Simulation summary

When Pd₂AgCu₃ intermetallic (Fddd, #70) is calculated with hybrid DFT (HSE06), the N(E) within ~0.4 eV of E_F is 0.249 states/eV per atom and the ΔE relative to I4/mmm is 38.14 meV atom⁻¹. When Zr₂MnCu intermetallic (Immm, #71) is calculated with DFT (LDA), the N(E) within ~0.4 eV of E_F is 0.923 states/eV per atom.